DFT results

PbHgCa2 in #225, lattice parameters set to Ca2HgGe values by r2SCAN-L → electronic density of states near the Fermi level (within about 0.2 eV) 0.193 states/eV per atom, average electron speed at the Fermi level 4.701 10⁵ m/s
InCu2 in #227 by AM05+SOC (remark: doubtful: the average over energy may be far from the value at the Fermi level itself, and can even change the other way) → electronic density of states near the Fermi level (within about 0.2 eV) 0.239 states/eV per atom
Ir2ZrSc in #123 by hybrid DFT (HSE06) → electronic density of states near the Fermi level (within about 0.2 eV) 0.318 states/eV per atom, average electron speed at the Fermi level 6.658 10⁵ m/s, shear modulus (VRH average) 80.73 GPa, isotropic Young's modulus in the Voigt–Reuss–Hill (VRH) scheme 210.9 GPa, C11 297.9 GPa, C12 94.87 GPa
CrP in Cmcm by DFT (r2SCAN) → electronic density of states near the Fermi level (within about 0.2 eV) 0.849 states/eV per atom, average electron speed at the Fermi level 2.708 10⁵ m/s
La2YGe in P4/mmm by DFT (PBEsol) → electronic density of states near the Fermi level (within about 0.2 eV) 1.187 states/eV per atom, average electron speed at the Fermi level 3.373 10⁵ m/s, shear modulus (VRH average) 32.03 GPa, isotropic Young's modulus in the Voigt–Reuss–Hill (VRH) scheme 79.90 GPa, C11 81.75 GPa, C12 27.93 GPa
IrGa2 in Fm-3m by DFT (r2SCAN) → electronic density of states near the Fermi level (within about 0.2 eV) 0.410 states/eV per atom, average electron speed at the Fermi level 9.089 10⁵ m/s, shear modulus (VRH average) 26.98 GPa, isotropic Young's modulus in the Voigt–Reuss–Hill (VRH) scheme 76.47 GPa, C11 181.6 GPa, C12 140.5 GPa
CuAuBa in #187 by r2SCAN+D3(BJ)-ATM → electronic density of states near the Fermi level (within about 0.2 eV) 0.368 states/eV per atom, average electron speed at the Fermi level 5.973 10⁵ m/s, orientationally averaged unscreened plasma frequency 4.025 eV, intraband plasma frequency ωp (E ∥ ab) 4.389 eV, intraband plasma energy for polarisation parallel to the c axis 3.172 eV, direction-averaged ρλ 22.37 10⁻¹⁶ Ω m²
Hf2PdPt3 in P4mm, on the lattice of Hf2PdAu3 by DFT-LDA → electronic density of states near the Fermi level (within about 0.2 eV) 0.562 states/eV per atom
Ta3CN2 in P-62m by DFT (PBEsol) → electronic density of states near the Fermi level (within about 0.2 eV) 0.450 states/eV per atom, orientationally averaged unscreened plasma frequency 4.152 eV, intraband plasma frequency ωp (E ∥ ab) 4.637 eV, intraband plasma energy for polarisation parallel to the c axis 2.952 eV, direction-averaged ρλ 11.91 10⁻¹⁶ Ω m², in-plane ρλ product 9.680 10⁻¹⁶ Ω m²
ZrNbMoPd in F-43m by optB88-vdW → electronic density of states near the Fermi level (within about 0.2 eV) 0.833 states/eV per atom, average electron speed at the Fermi level 3.583 10⁵ m/s
PtLaAsF in #129 by vdW-DF3-opt2 → electronic density of states near the Fermi level (within about 0.2 eV) 0.810 states/eV per atom
ZnSe in P63/mmc by DFT (r2SCAN) → electronic density of states near the Fermi level (within about 0.2 eV) 0.073 states/eV per atom
SiP in #194 by HSE06+D3(BJ) → electronic density of states near the Fermi level (within about 0.2 eV) 0.159 states/eV per atom, average electron speed at the Fermi level 13.11 10⁵ m/s, structural energy difference relative to the R-3m form 177.2 meV per atom
TaGeAs in I4mm by DFT-LDA → electronic density of states near the Fermi level (within about 0.2 eV) 0.411 states/eV per atom, average electron speed at the Fermi level 7.087 10⁵ m/s, shear modulus (VRH average) 112.0 GPa, isotropic Young's modulus in the Voigt–Reuss–Hill (VRH) scheme 274.1 GPa, C11 279.2 GPa, C12 132.2 GPa
ordered Ti1.5Hf0.5Cu in #123 by optPBE-vdW → electronic density of states near the Fermi level (within about 0.2 eV) 1.125 states/eV per atom, spin polarisation in the vicinity of the Fermi level 0.19 %, maximum local spin moment 0.668 μ_B
MnTi3Hf2 in #166 by optPBE-vdW → electronic density of states near the Fermi level (within about 0.2 eV) 1.377 states/eV per atom